Simulation summary

Within DFT (PBEsol), Ru5Rh3 in Im-3m, cubic (remark: without LO-TO splitting) is found to have a highest Γ-point phonon frequency of 226 cm^-1.
Within DFT (PBEsol), TaPtGe in P21/m, monoclinic (remark: without LO-TO splitting) is found to have a highest Γ-point phonon frequency of 246 cm^-1.
AuS2Br in C2221, orthorhombic was studied in PET-OMat-S+D3(BJ) (machine-learned potential) (remark: without LO-TO splitting), where its highest Γ-point phonon frequency equals 632 cm^-1.
CaInSeS in R3m, rhombohedral was studied in SevenNet-0 (machine-learned potential) (remark: without LO-TO splitting), where its highest Γ-point phonon frequency equals 209 cm^-1.
Within DFT (PBEsol), Ta4Mo3 in P6/mmm (remark: without LO-TO splitting) is found to have a highest Γ-point phonon frequency of 326 cm^-1.
Within DFT (PBEsol), FrKLuAgCl6 in F-43m (remark: without LO-TO splitting) is found to have a highest Γ-point phonon frequency of 301 cm^-1.
Au6NiBi in P4/mmm, tetragonal was studied in r2SCAN meta-GGA (remark: without LO-TO splitting), where its highest Γ-point phonon frequency equals 152 cm^-1.
Rb2CaCl2Br2 in I4/mmm, tetragonal was studied in r2SCAN meta-GGA (remark: without LO-TO splitting), where its highest Γ-point phonon frequency equals 304 cm^-1.
Within SevenNet-0 (machine-learned potential), TiNbCo2Si4 in P-4m2, tetragonal (remark: without LO-TO splitting) is found to have a highest Γ-point phonon frequency of 391 cm^-1.
Within r2SCAN meta-GGA, In2AlP2As in I4/mmm (remark: without LO-TO splitting) is found to have a highest Γ-point phonon frequency of 240 cm^-1.
Within MACE-MPA-0 (machine-learned potential), SrPtO3 in Imma, orthorhombic (remark: without LO-TO splitting) is found to have a highest Γ-point phonon frequency of 517 cm^-1.
Mg2ZrAu in I4/mmm, tetragonal was studied in PET-OMat-S (machine-learned potential) (remark: without LO-TO splitting), where its highest Γ-point phonon frequency equals 265 cm^-1.
C10H8ClN3 in P-1, triclinic was studied in rVV10 (remark: without LO-TO splitting), where its highest Γ-point phonon frequency equals 3164 cm^-1.
Within DFT (PBEsol), VCu3 in Pm-3m, cubic (remark: without LO-TO splitting) is found to have a highest Γ-point phonon frequency of 258 cm^-1.
Within rVV10, Nb2Se in P4/nmm (remark: without LO-TO splitting) is found to have a highest Γ-point phonon frequency of 252 cm^-1.
Within DFT (PBEsol), SrAu4Sb4 in I4/m (remark: without LO-TO splitting) is found to have a highest Γ-point phonon frequency of 176 cm^-1.